rVV10 run on Pt4FeMn3 (P4/mmm) (remark: not the ground state) finished: magnetic moment = 2.04 μ_B/atom
r2SCAN run on TiNb2Mo3 (Cmmm), +1.5% biaxial strain in the (010) plane finished: lattice constant a = 4.589 Å, b-axis lattice constant = 13.30 Å, lattice parameter c = 3.248 Å, D_calc = 8.736 g/cc, average nearest-neighbor distance ⟨d_NN⟩ = 2.738 Å, min. Mo–1NN distance = 2.730 Å
r2SCAN+rVV10 run on Ru5FeSi4 (P4/mmm) (remark: not the ground state; doubtful) finished: electronic DOS in a window of about ±0.2 eV centered on the Fermi energy = 0.212 states/eV per atom
r2SCAN run on Sn2GeC (I-42d) finished: D_calc = 6.196 g/cc, average nearest-neighbor distance ⟨d_NN⟩ = 2.331 Å, lattice constant a = 5.621 Å, lattice parameter c = 10.93 Å, ⟨d⟩ from the C site to its 4 NNs = 2.236 Å
PET-OMAD-S (machine-learned potential) run on In2Cu4Ca3 (C2/m) finished: modulus of rigidity (Hill average) = 19.77 GPa, E_Hill = 52.85 GPa, Poisson's ratio (Voigt–Reuss–Hill average) = 0.337, longitudinal wave speed c_L in a polycrystal = 3.894 km/s, polycrystalline shear wave velocity = 1.933 km/s, Debye temperature from elastic constants = 233.9 K
OFR2 run on NiW4 (I4/m), ε_biax = -3% in the (001) plane finished: electronic DOS in a window of about ±0.2 eV centered on the Fermi energy = 0.782 states/eV per atom
EAM (force field) run on Co4Cu3 (R-3m) finished: bulk modulus B = 144 GPa
PBEsol run on Sn2Cu5Pd (Pmm2) finished: formation energy per atom = -0.13 eV/atom